{"formula": "LaSSbSr", "sg": "No. 160", "xc": "RPA@r²SCAN", "formation energy [eV atom⁻¹]": -1.83}
{"formula": "LiRuSiTa", "sg": "No. 216", "xc": "GGA-PBEsol", "formation energy [eV atom⁻¹]": -0.52}
{"formula": "silicon carbide (SiC)", "sg": "No. 58", "case": "at p = 3 GPa", "xc": "HLE16", "theoretical direct band gap [eV]": 2.613, "measured": "SiC (3C, F-43m) at ambient pressure: smallest direct gap 6.0 eV (298 K)"}
{"formula": "Zr3S2Se4", "sg": "P-3m1", "case": "+2% biaxial strain in the (0001) plane, other dimensions held", "xc": "GFN1-xTB (tight binding)", "remark": "doubtful: it relaxed to a cell whose proportions differ from the given one's by over 8%", "lowest optical phonon frequency at Γ (imaginary shown as negative) [cm-1]": 17.70}
{"formula": "ordered Sn0.5Si0.5P", "sg": "No. 122", "xc": "HSE", "theoretical Eg [eV]": 0.00}
{"formula": "ordered Ge0.25Si0.75", "sg": "No. 122", "case": "-1.5% uniaxial strain parallel to [100]", "xc": "Tersoff (force field)", "cell volume per atom [Å3/atom]": 20.5}
{"formula": "ordered Na1.5Li0.5SrO2", "sg": "No. 8", "xc": "r²SCAN", "static k value": 11.6}
{"formula": "OSe2Sr3", "sg": "No. 164", "xc": "r²SCAN", "remark": "without LO-TO splitting", "highest Γ-point phonon frequency [cm-1]": 300}
{"formula": "Cd7S2Se2Te3", "sg": "R3m", "case": "on the lattice of Hg7S2Se2Te3", "xc": "PET-OMat-S+D3(BJ) (machine-learned potential)", "remark": "without LO-TO splitting", "highest Γ-point phonon frequency [cm-1]": 262}
{"formula": "Cs2F6NaRh", "sg": "No. 225", "case": "(001) plane strained biaxially by +4.5%", "xc": "LDA", "E_strained − E_unstrained [meV/atom]": 15.57, "half-trace of the in-plane stress tensor (compression negative) [GPa]": 3.292}
{"formula": "CuP2Si", "sg": "No. 115", "xc": "HSE", "theoretical Eg [eV]": 0.00}
{"formula": "HfMgSc", "sg": "No. 156", "xc": "GGA-PBEsol", "bulk resistivity at room temperature [μΩ cm]": 88.5}